Calculated properties

We ran PBE0-D3(BJ)//ωB97X-D3(BJ) on the gas-phase electron-impact dissociative ionization e + InCl3(AsH3) → InCl2(AsH3)⁺ + Cl + 2e (remark: not checked against measurements) and found that its 0 K thermochemical limit for the reaction is 10.85 eV.
When the gas-phase ion-pair formation e⁻ + Ni(O)H → NiH⁺ + O⁻ + e⁻ is calculated with r2SCAN-D4//ωB97X-D3(BJ) (remark: not checked against measurements; a ground state's spin is unsure), the 0 K thermochemical limit for the reaction is 10.58 eV.
When the gas-phase dissociative electron attachment e⁻ + GeOI2 → GeI2⁻ + O is calculated with ωB97M-V//ωB97X-D3(BJ) (remark: not checked against measurements), the 0 K thermochemical limit for the reaction is 1.51 eV.
When the gas-phase dissociative electron attachment e⁻ + CHFI → CFI + H⁻ is calculated with CCSD(T)//ωB97X-D3(BJ) (remark: not checked against measurements), the 0 K thermochemical limit for the reaction is 2.58 eV.
We ran B2GP-PLYP-D3(BJ)//ωB97X-D3(BJ) on the gas-phase dissociative electron attachment e⁻ + SiMe2(NMe2)2 → SiMe2(NMe2) + NMe2⁻ (remark: not checked against measurements) and found that its 0 K thermochemical limit for the reaction is 3.62 eV.
When the reaction AlFCl2(g) + e⁻ → AlFCl⁺(g) + Cl⁻(g) + e⁻ is calculated with PBE0-D3(BJ)//ωB97X-D3(BJ) (remark: not checked against measurements), the 0 K thermochemical limit for the reaction is 9.63 eV.
We ran CCSD(T)//ωB97X-D3(BJ) on the gas-phase dissociative electron attachment e⁻ + TiFCl2 → TiCl2 + F⁻ (remark: not checked against measurements) and found that its 0 K thermochemical limit for the reaction is 2.84 eV.
When the gas-phase dissociative ionization e⁻ + RuCpH(CO)2 → RuH(CO)2⁺ + Cp + 2 e⁻ is calculated with r2SCAN-D4//ωB97X-D3(BJ) (remark: not checked against measurements), the 0 K thermochemical limit for the reaction is 11.94 eV.
When the gas-phase dissociative ionization e⁻ + PH2F → PHF⁺ + H + 2 e⁻ is calculated with r2SCAN-D4//ωB97X-D3(BJ) (remark: not checked against measurements), the 0 K thermochemical limit for the reaction is 12.79 eV.
When the gas-phase dissociative ionization e⁻ + AcOMe → OAc + CH3⁺ + 2 e⁻ (parent molecule: methyl acetate) is calculated with B2GP-PLYP-D3(BJ)//ωB97X-D3(BJ) (remark: this method's mean absolute error is over its lab check's limit), the 0 K thermochemical limit for the reaction is 13.38 eV.
We ran CCSD(T)//ωB97X-D3(BJ) on the reaction VI2(g) + e⁻ → VI⁺(g) + I⁻(g) + e⁻ (remark: not checked against measurements) and found that its 0 K thermochemical limit for the reaction is 7.63 eV.
We ran CCSD(T)//ωB97X-D3(BJ) on the gas-phase dissociative ionization e⁻ + SH(OMe) → S(OMe)⁺ + H + 2 e⁻ (remark: not checked against measurements) and found that its 0 K thermochemical limit for the reaction is 12.18 eV.
We ran r2SCAN-D4//ωB97X-D3(BJ) on the gas-phase dissociative ionization e⁻ + Ru(CO)4(PMe3) → Ru(CO)3(PMe3)⁺ + CO + 2 e⁻ (remark: not checked against measurements) and found that its 0 K thermochemical limit for the reaction is 8.37 eV.
When the gas-phase ion-pair formation e⁻ + RuO3F2 → RuO3F⁺ + F⁻ + e⁻ is calculated with ωB97M-V//ωB97X-D3(BJ) (remark: not checked against measurements; unsure, as CCSD(T) disagrees; the double hybrid and the other functionals disagree; spin-contaminated), the 0 K thermochemical limit for the reaction is 8.93 eV.
We ran B2GP-PLYP-D3(BJ)//ωB97X-D3(BJ) on the reaction SiHFClBr(g) + e⁻ → SiFClBr⁺(g) + H⁻(g) + e⁻ (remark: not checked against measurements) and found that its 0 K thermochemical limit for the reaction is 11.35 eV.
When the gas-phase ion-pair formation e⁻ + P(OEt)3 → P(OEt)2⁺ + OEt⁻ + e⁻ is calculated with PBE0-D3(BJ)//ωB97X-D3(BJ) (remark: not checked against measurements), the 0 K thermochemical limit for the reaction is 8.56 eV.
When dissociative electron attachment to gas-phase SnF(OH)3 producing SnF(OH)2⁻ and OH is calculated with B2GP-PLYP-D3(BJ)//ωB97X-D3(BJ) (remark: not checked against measurements), the 0 K thermochemical limit for the reaction is 0.32 eV.
We ran r2SCAN-D4//ωB97X-D3(BJ) on the gas-phase electron-impact dissociative ionization e + VOBr3 → VBr3⁺ + O + 2e (remark: not checked against measurements) and found that its 0 K thermochemical limit for the reaction is 14.67 eV.
We ran B2GP-PLYP-D3(BJ)//ωB97X-D3(BJ) on the gas-phase dissociative ionization e⁻ + ZnCl(NMe2) → Zn(NMe2)⁺ + Cl + 2 e⁻ (remark: not checked against measurements) and found that its 0 K thermochemical limit for the reaction is 11.78 eV.
We ran ωB97M-V//ωB97X-D3(BJ) on the gas-phase dissociative ionization e⁻ + PhNHMe → Ph + NHMe⁺ (rearranged) + 2 e⁻ (parent molecule: N-methylaniline) and found that its 0 K thermochemical limit for the reaction is 10.24 eV.
When the gas-phase dissociative ionization e⁻ + BCl(OtBu) → B(OtBu) + Cl⁺ + 2 e⁻ is calculated with ωB97M-V//ωB97X-D3(BJ) (remark: not checked against measurements), the 0 K thermochemical limit for the reaction is 15.99 eV.
We ran r2SCAN-D4//ωB97X-D3(BJ) on the gas-phase dissociative electron attachment e⁻ + c-C3F6O → C3F5O⁻ (SMILES FC(F)(F)[C]1OC1(F)F) + F (parent molecule: hexafluoropropylene oxide) (remark: not checked against measurements) and found that its 0 K thermochemical limit for the reaction is 2.48 eV.
We ran CCSD(T)//ωB97X-D3(BJ) on the gas-phase dissociative electron attachment e⁻ + GaCl2(OH2) → GaCl(OH2)⁻ (as loosely held pieces) + Cl (remark: not checked against measurements) and found that its 0 K thermochemical limit for the reaction is 1.94 eV.
When dissociative ionization of gaseous Mn(OAc) by electron impact yielding Mn⁺ + OAc + 2 e⁻ is calculated with ωB97M-V//ωB97X-D3(BJ) (remark: not checked against measurements), the 0 K thermochemical limit for the reaction is 11.13 eV.
When the gas-phase reaction e + GeFBr → GeBr + F⁺ + 2e is calculated with r2SCAN-D4//ωB97X-D3(BJ) (remark: not checked against measurements), the 0 K thermochemical limit for the reaction is 22.91 eV.
We ran r2SCAN-D4//ωB97X-D3(BJ) on the gas-phase dissociative electron attachment e⁻ + SiH2Ph → SiH2 + Ph⁻ (remark: not checked against measurements) and found that its 0 K thermochemical limit for the reaction is 2.55 eV.
We ran ωB97M-V//ωB97X-D3(BJ) on the gas-phase ion-pair formation e⁻ + MoO2Cl2(py) → MoO2Cl2⁻ + pyridine⁺ + e⁻ (py: pyridine) (remark: not checked against measurements) and found that its 0 K thermochemical limit for the reaction is 7.11 eV.
We ran CCSD(T)//ωB97X-D3(BJ) on the gas-phase ion-pair formation e⁻ + SbMe2(NCO) → SbMe(NCO)⁺ + CH3⁻ + e⁻ (remark: not checked against measurements) and found that its 0 K thermochemical limit for the reaction is 10.23 eV.
We ran r2SCAN-D4//ωB97X-D3(BJ) on dissociative electron capture by gaseous CrO2Br to give CrO2 + Br⁻ (remark: not checked against measurements) and found that its 0 K thermochemical limit for the reaction is 0.17 eV.
We ran PBE0-D3(BJ)//ωB97X-D3(BJ) on the gas-phase dissociative ionization e⁻ + ZnCl2(PMe3) → ZnCl2 + PMe3⁺ + 2 e⁻ (remark: not checked against measurements) and found that its 0 K thermochemical limit for the reaction is 8.71 eV.
We ran B2GP-PLYP-D3(BJ)//ωB97X-D3(BJ) on the gas-phase ion-pair formation e⁻ + GaHFCl → GaHF⁺ + Cl⁻ + e⁻ (remark: not checked against measurements) and found that its 0 K thermochemical limit for the reaction is 8.72 eV.
We ran r2SCAN-D4//ωB97X-D3(BJ) on dissociative ionization of gas-phase CH2=NH by electron impact to give H⁺ + H2CN + 2e⁻ (parent molecule: methanimine) and found that its 0 K thermochemical limit for the reaction is 17.10 eV.